First-principles data

(01-12) surface of α-AlF<sub>3</sub> at its hexacoordinate site, reaction Al* + F* + Hdmae(g) → Al(dmae)* + HF(g) (dmae = 2-dimethylaminoethoxide) at a top Al atom (originally bonded to 6 F), 1.92 nm² surface cell; r2SCAN+rVV10 (remark: not checked against measurements); ΔE of ligand uptake: -0.94 eV
amorphous multicomponent oxide with In, Ga and Zn cations in a mole ratio of 3:2:1, H atom (neighbours Ga at 1.63 Å (which has 4 O), In at 1.84 Å (4 O); nearest O at 2.34 and 2.35 Å) at an O vacancy with one H 3.1 Å away (charge 0; as H on metal; the missing O was bonded to 2 In and 2 Ga; the metals nearest to the vacant site are Zn at 2.2 Å, In at 2.2 Å, In at 2.3 Å, In at 2.5 Å and Ga at 3.6 Å); HSE06 on r2SCAN geometries (remark: a learned potential made the glass; it may ionize in a larger cell; this form is never the stable one in HSE06); s-projected atomic spin population (PAW sphere): 0.007 electrons
Nb-doped KTaO<sub>3</sub> perovskite (4 Nb replacing Ta per 8 f.u.), single SQS, fully relaxed, space group Cc, pseudocubic a ≤ b ≤ c; r2SCAN+rVV10 (remark: this method missed its lab check; the cell is polar, so this may be a frozen ferroelectric's response; the soft mode is very sensitive to the pseudopotentials); soft-mode frequency along the a axis: 93 cm-1; soft-mode frequency along the b axis: 95 cm-1; soft-mode frequency ω<sub>s</sub> in the c direction: 95 cm-1; soft-mode fraction of the ionic dielectric constant along a: 0.23; soft-mode fraction of the ionic dielectric constant along b: 0.19; ratio of the soft-mode dielectric strength to the ionic permittivity along c: 0.19
amorphous In-Zn-O with In:Zn = 1:1, In atom (bonded to 6 O; 3.65 Å from the defect) at an O vacancy holding two H (charge +2; as one H on metal and a hydroxyl; the missing O was bonded to 2 In and 2 Zn; nearest metals Zn at 1.9 Å, In at 2.1 Å, Zn at 2.6 Å, In at 3.0 Å and In at 3.6 Å); HSE06 on r2SCAN geometries (remark: such values missed their lab check, which had only other elements; a learned potential made the glass; the sign means little, as η is near 1); ¹¹⁵In NMR quadrupolar coupling parameter C_Q: 140 MHz
amorphous Ga-Zn-O with Ga:Zn = 1:5, Zn atom (bonded to 4 O; to 3 O without the defect; 2.54 Å from the defect) at interstitial H (charge +1; as a hydroxyl; nearest metals Zn at 2.4 Å, Zn at 2.5 Å, Zn at 2.6 Å, Zn at 2.6 Å and Ga at 2.8 Å); r2SCAN meta-GGA (remark: not checked against measurements; a learned potential made the glass; without the cell's charged background, about 0.2 eV higher per unit of positive charge; with the core hole its sign may differ); Zn 1s BE shift (initial state only) vs. mean Zn BE of the defect-free film: -0.17 eV; Zn 1s BE shift (initial state only, same atom, defective minus pristine): -0.30 eV
conversion of adsorbed NH<sub>3</sub> and adsorbed fluorine into adsorbed NH<sub>2</sub> and adsorbed HF on Co/Si-terminated CoSi<sub>2</sub>(110); RPBE//rev-vdW-DF2; E<sub>TS</sub> − E<sub>IS</sub>, with the reactants adsorbed separately as the initial state: 1.45 eV
amorphous InGaZnO4 with 6.9 OH per nm², band of the umbrella of CH3 bonded to Sn (3 modes per cell) at the reacting site before the step O-SnMe3* + H2O → O-SnMe2(OH)* + CH4 (earlier: SnMe4 binds at O-H and loses Me as CH4), 1.2 nm² cell; rev-vdW-DF2 (remark: not checked against measurements; one small patch, and a learned potential made the glass); infrared intensity I<sub>⊥</sub> (per cell, field perpendicular to the surface plane): 2.5 km/mol
reaction Ru(C2H5)Cp(CO)2* → Ru(C2H5)(CO)2* + (Cp)* on Ru(10-15) precovered with 8.9 O per nm², surface cell area 1.69 nm²; harmonic transition-state theory on r2SCAN+rVV10//rev-vdW-DF2 (remark: the same calculation in rev-vdW-DF2 missed its lab check on clean surfaces' barriers; the layer has a lower arrangement that the search missed; the layer rearranges into a higher form than its reference, and a lower one may exist; the search may have missed a lower arrangement of the layer; DFT didn't follow the whole path; may be too fast, as any rise to the separated fragments isn't counted); log10(reaction probability per collision from the gas) at 300 °C, site blocking by the layer ignored: -1.8
gas-phase dissociation Te(NH2)(NHtBu) → Te(NHtBu) + NH2; ωB97M-V//ωB97X-D3(BJ) (remark: not checked against measurements); bond dissociation energy at 0 K: 2.24 eV
amorphous multicomponent oxide with In, Ga and Zn cations in a mole ratio of 1:3:2, O atom (bonded to 2 Ga and 1 Zn; 2.49 Å from the defect) at an O vacancy (charge +2; the missing O was bonded to 2 Ga and 1 Zn; nearest metals Ga at 2.0 Å, Zn at 2.2 Å, Ga at 2.2 Å, Ga at 2.9 Å and Ga at 2.9 Å); HSE06 on r2SCAN geometries (remark: such values missed their lab check; a learned potential made the glass; the sign means little, as η is near 1); C_Q(¹⁷O): 5.27 MHz
SiH<sub>2</sub>Cl<sub>2</sub>(ads) → SiH<sub>2</sub>Cl(ads) + Cl(ads) on NbSi<sub>2</sub>(10-12) (Si termination, Nb precoverage 16.9 nm⁻²), surface cell area 1.53 nm²; harmonic transition-state theory on r2SCAN+rVV10//rev-vdW-DF2 (remark: the same calculation in rev-vdW-DF2 missed its lab check on clean surfaces' barriers; the layer has a lower arrangement that the search missed; the surface itself rearranges; the layer is metastable; further bonds break past the saddle); log10 of the fraction of gas-phase collisions with the surface that lead to reaction at 300 °C: 0.0
bixbyite scandium oxide, Zr<sub>Sc</sub>, Sc site in a shell of 6 O, mean radius 2.12 Å, charge states +1 and 0 with net moments of 0 μB and 1 μB respectively; HISS (remark: one charge is never the lowest (negative U); from an extrapolated curve; such values missed their lab check); energy released on relaxing charge state 0 from the equilibrium geometry of charge state +1 to its own: 1.21 eV; Huang–Rhys factor on the q = 0 potential energy surface, starting from the q = +1 structure: 27
alpha-Al2O3 (R-3c), Ge on Al's site next to Y on Al's site, in its lowest form at each charge; HSE06 hybrid DFT (remark: not checked against measurements); ΔV<sub>rel</sub> (q = +1, E<sub>F</sub> = E<sub>V</sub>): 14.0 Å3; relaxation volume in charge state +1 with the Fermi level at the conduction band minimum: 22.2 Å3; strain derivative of the defect formation energy, dE_f/dε, for biaxial tension in the (001) plane, q = +1, E<sub>F</sub> at the VBM: -385 meV/%; formation energy strain slope, uniaxial tension ∥ [100], q = +1, E<sub>F</sub> − E<sub>VBM</sub> = 0: -135 meV/%
rutile tin dioxide (P4<sub>2</sub>/mnm), Zn<sub>Sn</sub>, charge +2, spin 2, about C2v symmetry, nucleus: Sn with 6 O at 2.00 to 2.16 Å, 2.16 Å from the atom with the most spin, mean of 2 alike; r2SCAN on HSE06 geometries (remark: a lower, rearranged state exists; the isotropic part lacks core polarization); Fermi contact term of the ¹¹⁹Sn hyperfine interaction: 48.6 MHz; anisotropic part (A∥ − a)/2 of the ¹¹⁹Sn hyperfine interaction: 1.54 MHz
hydroxylated (101) face of α-cristobalite SiO<sub>2</sub> with 4.9 OH nm⁻² present as single silanols, band of the umbrella of CH3 bonded to O (3 modes per cell) at the reacting site before the step O-Hf(OMe)3* + H2O → O-Hf(OH)(OMe)2* + MeOH (earlier: Hf(OMe)4 monomer binds at O-H and loses OMe as MeOH), cell area 1.6 nm²; rev-vdW-DF2 (remark: such values missed their lab check in r2SCAN+rVV10); harmonic freq. (intensity-weighted avg.): 1427 cm-1
amorphous In-Ga oxide (In:Ga = 1:1), O atom (bonded to 3 In and 1 Ga; 3.93 Å from the defect) at interstitial H (charge +1; as a hydroxyl; nearest metals In at 2.5 Å, Ga at 2.5 Å, Ga at 2.7 Å, Ga at 3.1 Å and Ga at 3.1 Å); LAK on r2SCAN geometries (remark: such values missed their lab check; a learned potential made the glass; includes a lasting rearrangement of the glass); C_Q(¹⁷O): -1.55 MHz
wurtzite GaN (P63mc), Mn on Ga's site next to a vacancy of N, charge +2, spin 3/2, about Cs symmetry, nucleus: Ga with 4 N at 1.93 to 1.95 Å, 3.24 Å from the atom with the most spin, mean of 2 alike; PBEsol on HSE06 geometries (remark: may be spin-contaminated; the isotropic part lacks core polarization); isotropic hf interaction constant a of ⁶⁹Ga: 29.0 MHz; dipolar hyperfine coupling T(⁶⁹Ga) (A∥ = A<sub>iso</sub> + 2T): 2.07 MHz
the reaction Rh(CH2CHCHCH2)(Cp)* → Rh(Cp)* + CH2CHCHCH2* on Rh(111) precovered with 1.9 (Cp) per nm², 1.57 nm² cell; RPBE//rev-vdW-DF2 (remark: the barrier may be too high, as the path starts above the reactants' lowest state; DFT didn't follow the whole path); E<sub>TS</sub> − E(gas-phase reactant): 2.91 eV
amorphous In-Ga-O with In:Ga = 1:5, O atom (of a hydroxyl; neighbours Ga at 2.07 Å (which has 5 O), In at 2.24 Å (6 O), In at 2.26 Å (6 O); H at 0.978 Å; 0.98 Å from the defect) at interstitial H (charge +1; as a hydroxyl; nearest metals In at 2.4 Å, Ga at 2.5 Å, In at 2.6 Å, Ga at 3.0 Å and Ga at 3.4 Å); LAK with a full core hole on r2SCAN geometries (remark: such values missed their lab check; a learned potential made the glass); change in oxygen K-edge X-ray absorption onset energy from that of the same atom without the defect: 1.89 eV; O K-edge absorption centroid shift relative to the same atom without the defect: 0.78 eV
Co (cobalt) (P6<sub>3</sub>/mmc), freestanding (0001) thin film (t = 0.79 nm), 4-atomic-layer slab, ordered N adsorption on the top side at a coverage of 9.6 × 10¹⁴ atoms/cm², conduction along [11-20] at 300 K; r2SCAN on rescaled PBEsol geometries (remark: not checked against measurements; a lower magnetic state may have been missed); ballistic conductance per unit width: 8.27 G₀/nm; ballistic conductance normalised to cross-sectional area: 0.801 ×10¹⁵ S/m²; specific ballistic conductance (G/A) divided by its bulk value: 0.755; conductivity ratio σ/σ<sub>bulk</sub> assuming equal, constant relaxation times: 0.435; relative contribution of the majority spin channel to the total ballistic conductance: 43 %; ballistic conductance relative to the clean film along the same crystal direction: 0.771
near-interface Si dangling bond (three N neighbours) with an extra O, Si<sub>3</sub>N<sub>4</sub> on polar-face Al<sub>0.25</sub>Ga<sub>0.75</sub>N, 1.0 Å from the N-face Al<sub>0.25</sub>Ga<sub>0.75</sub>N (000-1) interface (interface 2) into the amorphous Si<sub>3</sub>N<sub>4</sub>; HISS (remark: one site in one model; the site was built around H, so may be tight; a lower structure may be missing; the passivant also bonds to other atoms; not checked against measurements); energy gain on capture of a free O atom (positive if bound) without change of the charge state 0: 5.55 eV; energy gain on capture of a free O atom (positive if bound) without change of the charge state -1: 8.03 eV; binding energy with respect to free atomic oxygen for a Fermi level at the Al<sub>0.25</sub>Ga<sub>0.75</sub>N conduction-band edge (positive means favourable): 8.03 eV
encounter complex for gas-phase conversion of WH<sub>2</sub>Cl<sub>3</sub> and BH<sub>3</sub> into WH<sub>3</sub>Cl<sub>2</sub> and BH<sub>2</sub>Cl by ligand exchange, total electron spin 1/2; ωB97X-D3(BJ); length of the extra tungsten-boron bond connecting the two reaction partners: 2.11 angstrom; Mayer bond order (MBO) of the additional W–B bond linking the reactants: 0.61; length of the extra tungsten-hydrogen bond connecting the two reaction partners: 1.93 angstrom; Mayer bond order (MBO) of the additional W–H bond linking the reactants: 0.31; length of the extra hydrogen-boron bond connecting the two reaction partners: 1.28 angstrom; Mayer bond order (MBO) of the additional H–B bond linking the reactants: 0.64
amorphous Ga-Zn oxide (Ga:Zn = 1:1), O atom (neighbours Ga at 1.81 Å (which has 4 O), Zn at 1.87 Å (4 O), Zn at 2.07 Å (5 O); 2.63 Å from the defect) at an O vacancy (charge +2; the missing O was bonded to 2 Ga and 2 Zn; nearest metals Ga at 2.2 Å, Zn at 2.4 Å, Zn at 2.5 Å, Ga at 2.6 Å and Ga at 3.2 Å); r2SCAN meta-GGA (remark: not checked against measurements; a learned potential made the glass; without the cell's charged background, about 0.2 eV higher per unit of positive charge; with the core hole its sign may differ); O 1s BE shift (initial state only) vs. mean O BE of the defect-free film: -0.30 eV; O 1s BE shift (initial state only, same atom, defective minus pristine): 0.74 eV
RhSi (Pnma), dissolved Cu, rich limits set by the pure elements or spontaneous vacancies, ignoring other compounds; PBEsol on r2SCAN geometries (remark: not checked against measurements); equilibrium E<sub>a</sub> for interstitial diffusion from the ground-state site, Rh-rich: 2.23 eV; equilibrium E<sub>a</sub> for interstitial diffusion from the ground-state site, Si-rich: 3.16 eV
amorphous multicomponent oxide with In, Ga and Zn cations in a mole ratio of 1:1:2, O atom (bonded to 2 In and 2 Zn; 2.72 Å from the defect) at an O vacancy (charge 0; the missing O was bonded to 2 In and 1 Ga; nearest metals Ga at 1.5 Å, In at 1.7 Å, In at 2.2 Å, Ga at 3.3 Å and Ga at 3.5 Å); LAK on r2SCAN geometries (remark: such values missed their lab check; a learned potential made the glass); C_Q(¹⁷O): -3.38 MHz
bare InAs(110), neutral Ge atom on In's site, 1.57 nm² surface cell; r2SCAN+rVV10; Bader charge of Ge in the top atomic layer: 0.36 e; Bader charge of the Ge atom in the second atomic layer: 0.47 e; q(Ge) from Bader partitioning, layer 3: 0.49 e; Ge Bader charge (4th atomic layer): 0.50 e; q(Ge) from Bader partitioning, layer 6: 0.50 e
gaseous Mg(HCOO)Cp; ωB97X-D3(BJ); μ<sub>tot</sub>: 0.26 D
zinc-blende indium phosphide (F-43m), (Be<sub>In</sub>–Sn<sub>In</sub>) defect complex, q = 0, point group Cs; r2SCAN meta-GGA; mean Be–P distance over 4 neighbors of the defect Be atom in a 64-site cell with one k-point: 2.278 angstrom; net spin magnetic moment: 0 μB
homogeneous gas-phase silylation step CrO<sub>2</sub>Cl<sub>2</sub> + SiHCl<sub>3</sub> → CrO<sub>2</sub>(SiCl<sub>3</sub>)Cl + HCl; PW6B95-D3(BJ)//ωB97X-D3(BJ) (remark: not checked against measurements; a species has a lower, rearranged form); enthalpy of reaction at 298 K: 44.4 kJ mol⁻¹
antipolar o-HfO<sub>2</sub> (001) film (Pbca, freestanding, 6 cation layers thick), indexed on a 10.0 × 5.2 × 5.0 Å cell, bare, doped with 1 La for Hf and 1 interstitial H per 52 Å² cell, dopants in the middle layers; one-shot HSE06 on r2SCAN+rVV10 orbitals and geometries (remark: not checked against measurements; the k-mesh can miss a band edge); surface ionization potential on the side where the vacuum level lies higher: 7.84 eV; ionisation potential referenced to the lower of the two faces' vacuum levels: 6.87 eV; electron affinity (E<sub>vac</sub> − E<sub>C</sub>), higher-E<sub>vac</sub> face: 2.78 eV; E<sub>vac</sub> − E<sub>CBM</sub> on the side where the vacuum level is lower: 1.81 eV; calculated band gap (counting any surface states): 5.06 eV
H-containing amorphous SiOCN (11 at.% H, simulated as Si<sub>40</sub>O<sub>40</sub>N<sub>18</sub>C<sub>10</sub>H<sub>14</sub>), reaction Si-C + H2S → Si-SH + H-C of one molecule with one Si-C bond, one low-TS site: 2.03 Å Si–C bond, target Si with 1 O, 1 N and 2 C nearest neighbours, departing C with 4 Si nearest neighbours at angles of 99°, 115° and 116° to the bond; r2SCAN+rVV10 (remark: the glass is a bond-switching model; the highest of 2 saddles); ZPE(TS) − ZPE(free gas) − ZPE(empty glass): -0.01 eV
substitutional scandium impurity on a host site 2.2 Å below the stepped (211) face of iridium; rev-vdW-DF2; height of Sc relative to the top atomic plane of the clean surface: -2.20 angstrom; off-site relaxation distance of scandium: 0.05 angstrom; shortest d(Sc–Ir): 2.61 angstrom; atoms-in-molecules (AIM) charge of scandium: 1.47 e; max. host atom displacement: 0.05 angstrom